Computed values

## LaCrS3 in R-3
DFT (LDA) results
magnetic moment: 0.0 Bohr magnetons per atom

## CrNa2F6 in P-3, no. 147
DFT (r2SCAN) results
magnetic moment: 0.2 Bohr magnetons per atom

## FeSrBa2O6 in I4/m, no. 87
DFT-PBEsol results
magnetic moment: 0.4 Bohr magnetons per atom

## SrMnIn3 in Pm-3m
PBE0-1/3 results
magnetic moment: 0.0 Bohr magnetons per atom

## MoNa3O4 in I-42m, no. 121
hybrid DFT (HSE06) results
magnetic moment: 0.1 Bohr magnetons per atom

## CoTiGe in P-62m, no. 189, at 5 gigapascals
MS1 results
magnetic moment: 0.3 Bohr magnetons per atom

## MnTe in F-43m, +1.5% biaxial strain in the (111) plane
DFT-PBEsol results
magnetic moment: 2.4 Bohr magnetons per atom

## HgMn3S4 in Pmm2, no. 25
PBEsol+SOC results
remark: not the ground state
magnetic moment: 1.9 Bohr magnetons per atom

## Cu2Ni2IrCo in C2/m, no. 12
DFT (r2SCAN) results
magnetic moment: 0.6 Bohr magnetons per atom

## MnPd4Cu in P-1
DFT-PBEsol results
magnetic moment: 0.0 Bohr magnetons per atom

## Fe5Ta3 in Cmmm, no. 65
LDA (VWN) results
magnetic moment: 0.4 Bohr magnetons per atom

## AlNiLa2O6 in R-3, no. 148, (10-10)-layered antiferromagnetic order
DFT (r2SCAN) results
magnetic moment: 0.0 Bohr magnetons per atom

## MnRu2In3 in P4/mmm, on the lattice of MnCo2In3
DFT-PBEsol results
magnetic moment: 0.5 Bohr magnetons per atom

## CrPt2Cd in P4/mmm, +1.2% uniaxial strain along [110]
DFT-PBEsol results
magnetic moment: 0.0 Bohr magnetons per atom

## Mo2NbTiO6 in R3, no. 146
r²SCAN-L results
magnetic moment: 0.3 Bohr magnetons per atom

## Mn6Fe5Ge in Immm, no. 71
DFT-PBEsol results
remark: doubtful
magnetic moment: 0.4 Bohr magnetons per atom